{"compound": "Si (elemental silicon)", "space_group": "Fd-3m", "system": "ordered alloy with In substituting for 1 of 16 Si atoms, charge-neutral Si15In cell with F-43m symmetry, under [111] uniaxial tensile stress, remaining stresses zero", "method": "r2SCAN", "stored elastic energy at 1% elongation [meV atom⁻¹]": 0.8, "stored elastic energy at 2.5% elongation [meV atom⁻¹]": 5.0, "stored elastic energy at 5% elongation [meV atom⁻¹]": 20.6, "stored elastic energy at 7.5% elongation [meV atom⁻¹]": 47.5, "stored elastic energy at 10% elongation [meV atom⁻¹]": 84.9, "stored elastic energy at 12.5% elongation [meV atom⁻¹]": 131.2}
{"compound": "SiO2 (silicon(IV) oxide)", "space_group": "P3121", "system": "trigonal α-quartz lattice, stretched along [10-10], other strains unconstrained", "method": "r2SCAN", "stored elastic energy at 42.5% elongation [meV atom⁻¹]": 872.3, "stored elastic energy at 43.8% elongation [meV atom⁻¹]": 922.7}
{"compound": "AlN (aluminium nitride)", "space_group": "P63mc", "system": "WZ, (0001)[1-100] shear loading, other σ_ij = 0", "method": "r2SCAN", "E_strain at shear strain γ = 1.4% [meV atom⁻¹]": 0.8, "E_strain at shear strain γ = 3.5% [meV atom⁻¹]": 4.9, "E_strain at shear strain γ = 7% [meV atom⁻¹]": 19.4, "E_strain at shear strain γ = 10.5% [meV atom⁻¹]": 42.9, "E_strain at shear strain γ = 14% [meV atom⁻¹]": 74.4, "E_strain at shear strain γ = 17.5% [meV atom⁻¹]": 112.9}
{"compound": "InP (indium monophosphide)", "space_group": "F-43m", "system": "fully relaxed (111)[-1-12] shear deformation", "method": "r2SCAN", "E_strain at shear strain γ = 1.4% [meV atom⁻¹]": 0.4, "E_strain at shear strain γ = 3.5% [meV atom⁻¹]": 2.7, "E_strain at shear strain γ = 7% [meV atom⁻¹]": 11.3, "E_strain at shear strain γ = 10.5% [meV atom⁻¹]": 26.1, "E_strain at shear strain γ = 14% [meV atom⁻¹]": 47.6, "E_strain at shear strain γ = 17.5% [meV atom⁻¹]": 76.0}